| formula | case | method | remark | binding energy E_b of the zirconium 3d5/2 level with respect to the vacuum level of the surface without adsorbates (calibrated to one measured line) [eV] |
|---|---|---|---|---|
| clean monoclinic ZrO₂(1̄11) surface | surface Zr atom (bonded to 6 O, and to Cl of the adsorbate; 1.3 Å below the adsorbate-free surface's top heavy atom) beside the adsorbed product of the step MoO2Cl2 → MoO2Cl* + Cl*, coverage 0.75 × 10¹⁴ cm⁻² | HSE06 ΔSCF on r2SCAN+rVV10 geometries | its lab check passed, but had no case like this; its calibration, in a metal, may not carry over; the product may have lower forms; less sure for a transition metal in a compound | 186.81 |